Crystal, System, Theory, Remark, Result
isolated slab with 6 metal-atom layers built from bulk ferroelectric Pca21 ZrO2 in the (100) orientation, "polar axis c, with 2 × (O added as a peroxide) on each face per 26 Å² cell", r²SCAN+rVV10, not checked against measurements, "mean bond length in cation layer 1 (counted from the surface, mean of both faces) 2.109 Å; mean bond length in cation layer 2 (counted from the surface, mean of both faces) 2.134 Å; mean bond length in cation layer 3 (counted from the surface, mean of both faces) 2.139 Å"
a free-standing (001) film of 6 cation layers cut from tetragonal (P42/nmc) HfO2, "indexed on a 3.6 × 3.6 × 5.2 Å cell, with 2 HCl taken up on each face per 25 Å² cell", r²SCAN+rVV10, not checked against measurements, "mean bond length in cation layer 1 (counted from the surface, mean of both faces) 2.167 Å; mean bond length in cation layer 2 (counted from the surface, mean of both faces) 2.141 Å; mean bond length in cation layer 3 (counted from the surface, mean of both faces) 2.142 Å"
isolated slab with 6 metal-atom layers built from bulk ferroelectric Pca21 Hf0.5Zr0.5O2 in the (001) orientation, "polar axis c, Hf and Zr in alternate planes, at +3% biaxial strain, with 1 × (OH⁻ added on the positive face and H⁺ added on the negative face) per 28 Å² cell", r²SCAN+rVV10, not checked against measurements, mean bond length in cation layer 1 (counted from the polarization's positive face) 2.096 Å; mean bond length in cation layer 2 (counted from the polarization's positive face) 2.170 Å; mean bond length in cation layer 3 (counted from the polarization's positive face) 2.163 Å; mean bond length in cation layer 4 (counted from the polarization's positive face) 2.160 Å; mean bond length in cation layer 5 (counted from the polarization's positive face) 2.135 Å; mean bond length in cation layer 6 (counted from the polarization's positive face) 2.113 Å
freestanding (100)-oriented cubic fluorite CeO2 (Fm-3m) film 2 cation layers thick, bare, r²SCAN+rVV10, not checked against measurements; it may have no barrier to the lower form; only metastable, mean bond length in cation layer 1 (counted from the face with the higher vacuum level) 2.243 Å; mean bond length in cation layer 2 (counted from the face with the higher vacuum level) 2.231 Å
freestanding rutile-type TiO2 (P42/mnm) nanosheet with (100) faces and a thickness of 6 cation layers, "2×2 cell, with 3 × (O replaced by NH) on each face per 54 Å² cell", r²SCAN+rVV10, not checked against measurements; sensitive to the arrangement of H, mean bond length in cation layer 1 (counted from the face with the higher vacuum level) 1.907 Å; mean bond length in cation layer 2 (counted from the face with the higher vacuum level) 1.951 Å; mean bond length in cation layer 3 (counted from the face with the higher vacuum level) 1.951 Å; mean bond length in cation layer 4 (counted from the face with the higher vacuum level) 1.950 Å; mean bond length in cation layer 5 (counted from the face with the higher vacuum level) 1.951 Å; mean bond length in cation layer 6 (counted from the face with the higher vacuum level) 1.907 Å